First-principles data

LDA on r2SCAN+rVV10 geometries gives a vacancy of O at the 180° domain wall on (010) in polar orthorhombic (Pca21) HfO2 (with the tetragonal pattern reversed and the polar layers in register, which is locally Pbca, at -2% biaxial strain across the polar axis, charge +2, defect at (0.25, 0.75, 0.25) of the non-polar parent's cell, 3-fold O site, one defect per 52 Å² of wall, wall moving with oxygen crossing the cation plane) (remark: not checked against measurements; uncorrected for its images' field, which can attract the wall) an Ea for the wall step through the defect, easier direction of 0.904 eV, a harder-direction activation barrier for a domain-wall step across the defect of 1.015 eV, a largest overall uphill energy for the domain wall to get past the defect, easier of the two directions of 1.073 eV and an overall migration barrier of the domain wall past the defect in the harder direction of 1.073 eV.